Simulation summary

| crystal | symmetry | method | result |
|---|---|---|---|
| Co3S8 | R-3 | r2SCAN meta-GGA | average QTAIM atomic volume of Co 9.4 Å³; average QTAIM atomic volume of S 17.1 Å³ |
| ordered Sr0.75Ca0.25I2 | R-3m | r2SCAN+rVV10 | average QTAIM atomic volume of Sr 20.4 Å³; average QTAIM atomic volume of Ca 14.8 Å³; average QTAIM atomic volume of I 55.6 Å³ |
| ordered InSb0.75As0.25 | P-43m | r2SCAN+rVV10 | average QTAIM atomic volume of In 26.5 Å³; average QTAIM atomic volume of Sb 41.0 Å³; average QTAIM atomic volume of As 34.5 Å³ |
| Cs4Na2BiSb | P-6m2 | r2SCAN+rVV10 | average QTAIM atomic volume of Cs 43.8 Å³; average QTAIM atomic volume of Na 14.8 Å³; average QTAIM atomic volume of Bi 76.5 Å³; average QTAIM atomic volume of Sb 74.1 Å³ |
| Zr2Ir2In | P4/mbm | r2SCAN meta-GGA | average QTAIM atomic volume of Zr 13.1 Å³; average QTAIM atomic volume of Ir 23.5 Å³; average QTAIM atomic volume of In 21.6 Å³ |
| AuFrPo | Pmma | r2SCAN+rVV10 | average QTAIM atomic volume of Fr 44.3 Å³; average QTAIM atomic volume of Au 31.4 Å³; average QTAIM atomic volume of Po 49.4 Å³ |
| Bi3I2KO4 | Amm2 | r2SCAN meta-GGA | average QTAIM atomic volume of K 18.6 Å³; average QTAIM atomic volume of Bi 21.4 Å³; average QTAIM atomic volume of O 14.6 Å³; average QTAIM atomic volume of I 43.8 Å³ |
| FrNa2Se4Ta | I-42m | r2SCAN+rVV10 | average QTAIM atomic volume of Fr 42.6 Å³; average QTAIM atomic volume of Na 11.4 Å³; average QTAIM atomic volume of Ta 16.2 Å³; average QTAIM atomic volume of Se 45.1 Å³ |
| Ac2WN4 | C2/m | r2SCAN meta-GGA | average QTAIM atomic volume of Ac 22.2 Å³; average QTAIM atomic volume of W 12.5 Å³; average QTAIM atomic volume of N 16.2 Å³ |
| Y2BiF11 | Ibam | r2SCAN meta-GGA | average QTAIM atomic volume of Y 12.4 Å³; average QTAIM atomic volume of Bi 10.8 Å³; average QTAIM atomic volume of F 14.9 Å³ |
| MnZnZr2 | P4/mmm | r2SCAN meta-GGA | average QTAIM atomic volume of Zr 17.0 Å³; average QTAIM atomic volume of Mn 19.9 Å³; average QTAIM atomic volume of Zn 20.6 Å³ |
| AuBaPdSn2 | P4/nmm | r2SCAN meta-GGA | average QTAIM atomic volume of Ba 26.4 Å³; average QTAIM atomic volume of Pd 24.6 Å³; average QTAIM atomic volume of Au 26.5 Å³; average QTAIM atomic volume of Sn 24.5 Å³ |
| CuSi3Sr2Zn4 | P-4m2 | r2SCAN meta-GGA | average QTAIM atomic volume of Sr 18.0 Å³; average QTAIM atomic volume of Cu 17.1 Å³; average QTAIM atomic volume of Zn 16.4 Å³; average QTAIM atomic volume of Si 22.7 Å³ |
| As2CuNa3Rb2 | P63/mmc | r2SCAN+rVV10 | average QTAIM atomic volume of Rb 31.2 Å³; average QTAIM atomic volume of Na 11.9 Å³; average QTAIM atomic volume of Cu 29.9 Å³; average QTAIM atomic volume of As 50.8 Å³ |
| Cs2O12ThW3 | R-3m | r2SCAN meta-GGA | average QTAIM atomic volume of Cs 38.3 Å³; average QTAIM atomic volume of Th 18.2 Å³; average QTAIM atomic volume of W 8.6 Å³; average QTAIM atomic volume of O 15.3 Å³ |
| Sr4CoHfO8 | Cmmm | r2SCAN+U | average QTAIM atomic volume of Sr 16.4 Å³; average QTAIM atomic volume of Co 6.6 Å³; average QTAIM atomic volume of Hf 9.4 Å³; average QTAIM atomic volume of O 13.8 Å³ |
| Ir4Mg3Si | I4/mmm | r2SCAN meta-GGA | average QTAIM atomic volume of Mg 4.6 Å³; average QTAIM atomic volume of Ir 22.1 Å³; average QTAIM atomic volume of Si 9.7 Å³ |
| Nb2CrRh9 | P4/mmm | r2SCAN meta-GGA | average QTAIM atomic volume of Nb 11.8 Å³; average QTAIM atomic volume of Cr 9.8 Å³; average QTAIM atomic volume of Rh 15.2 Å³ |
| Cs3MnBr5 | I4/mcm | r2SCAN+U+rVV10 | average QTAIM atomic volume of Cs 38.6 Å³; average QTAIM atomic volume of Mn 14.8 Å³; average QTAIM atomic volume of Br 43.0 Å³ |
| B4DyRu4 | I41/acd | r2SCAN meta-GGA | average QTAIM atomic volume of Dy 14.1 Å³; average QTAIM atomic volume of Ru 14.6 Å³; average QTAIM atomic volume of B 7.8 Å³ |
| Br7In2KSn2 | Imm2 | r2SCAN+rVV10 | average QTAIM atomic volume of K 24.2 Å³; average QTAIM atomic volume of In 30.9 Å³; average QTAIM atomic volume of Sn 23.3 Å³; average QTAIM atomic volume of Br 40.3 Å³ |
| SSbU | P4/nmm | r2SCAN meta-GGA | average QTAIM atomic volume of U 21.6 Å³; average QTAIM atomic volume of Sb 26.8 Å³; average QTAIM atomic volume of S 25.8 Å³ |
| IrLi6O6Rb | R-3m | r2SCAN meta-GGA | average QTAIM atomic volume of Rb 21.1 Å³; average QTAIM atomic volume of Li 2.9 Å³; average QTAIM atomic volume of Ir 11.7 Å³; average QTAIM atomic volume of O 14.9 Å³ |
| antiperovskite AuCa3N | - | r2SCAN meta-GGA | average QTAIM atomic volume of Ca 14.6 Å³; average QTAIM atomic volume of Au 47.3 Å³; average QTAIM atomic volume of N 19.7 Å³ |